First-principles data

Within DFT-r2SCAN, Ga16Rh7Zr6 (space group Fm-3m, cubic) is found to have an average Bader volume of Zr of 15.3 Å³, an average Bader volume of Rh of 19.2 Å³ and an average Bader volume of Ga of 15.0 Å³. Within DFT-r2SCAN, B2MoSc (space group Pmc21, orthorhombic) is found to have an average Bader volume of Sc of 9.4 Å³, an average Bader volume of Mo of 15.8 Å³ and an average Bader volume of B of 10.3 Å³. Ga2NiO4 (space group R3m, rhombohedral) was studied in r2SCAN+U, where its average Bader volume of Ni equals 9.6 Å³, its average Bader volume of Ga equals 7.4 Å³ and its average Bader volume of O equals 11.8 Å³. Within DFT-r2SCAN, Au7Bi2In2Sn (space group C2/m, monoclinic) is found to have an average Bader volume of Au of 22.9 Å³, an average Bader volume of In of 22.3 Å³, an average Bader volume of Sn of 17.8 Å³ and an average Bader volume of Bi of 27.8 Å³. Within DFT-r2SCAN, Ca3Cu4Ge4 (space group Immm) is found to have an average Bader volume of Ca of 13.9 Å³, an average Bader volume of Cu of 17.7 Å³ and an average Bader volume of Ge of 24.2 Å³. Within DFT-r2SCAN, Au2CuTa (space group P4mm, tetragonal) is found to have an average Bader volume of Ta of 14.9 Å³, an average Bader volume of Cu of 12.6 Å³ and an average Bader volume of Au of 18.4 Å³. CrLa6S14Sn2 (space group P1, triclinic) was studied in DFT-r2SCAN, where its average Bader volume of La equals 20.9 Å³, its average Bader volume of Cr equals 11.8 Å³, its average Bader volume of Sn equals 16.7 Å³ and its average Bader volume of S equals 27.9 Å³. Fe3O10Sr4 (space group P-1, triclinic) was studied in r2SCAN+U, where its average Bader volume of Sr equals 16.6 Å³, its average Bader volume of Fe equals 7.5 Å³ and its average Bader volume of O equals 14.2 Å³. Br5Cd2Cl2Cs3 (space group I4/mmm, tetragonal) was studied in r2SCAN+rVV10, where its average Bader volume of Cs equals 39.1 Å³, its average Bader volume of Cd equals 16.3 Å³, its average Bader volume of Br equals 35.5 Å³ and its average Bader volume of Cl equals 38.0 Å³. Within DFT-r2SCAN, MgSc2Zr (space group R3m, rhombohedral) is found to have an average Bader volume of Sc of 18.6 Å³, an average Bader volume of Mg of 26.9 Å³ and an average Bader volume of Zr of 32.4 Å³. Pt2Sn5 (space group R-3m, rhombohedral) was studied in DFT-r2SCAN, where its average Bader volume of Pt equals 24.6 Å³ and its average Bader volume of Sn equals 23.4 Å³. Within DFT-r2SCAN, Sr6Fe(CN2)2N3 (space group P21212) is found to have an average Bader volume of Sr of 18.5 Å³, an average Bader volume of Fe of 23.0 Å³, an average Bader volume of C of 6.3 Å³ and an average Bader volume of N of 19.1 Å³. Within r2SCAN+U, Mn3Ni2O24P6V (space group P1, triclinic) is found to have an average Bader volume of Ni of 10.3 Å³, an average Bader volume of Mn of 7.3 Å³, an average Bader volume of V of 6.7 Å³, an average Bader volume of P of 2.8 Å³ and an average Bader volume of O of 14.6 Å³. Within r2SCAN+rVV10, VTe4Br (space group C2/c) is found to have an average Bader volume of V of 10.6 Å³, an average Bader volume of Te of 33.0 Å³ and an average Bader volume of Br of 32.8 Å³. Within DFT-r2SCAN, Y6PtP2Se3 (space group C2/m) is found to have an average Bader volume of Y of 15.5 Å³, an average Bader volume of Pt of 34.6 Å³, an average Bader volume of P of 30.8 Å³ and an average Bader volume of Se of 32.3 Å³. Au2Cs2Hg (space group C2/c, monoclinic) was studied in DFT-r2SCAN, where its average Bader volume of Cs equals 37.0 Å³, its average Bader volume of Au equals 35.3 Å³ and its average Bader volume of Hg equals 37.8 Å³.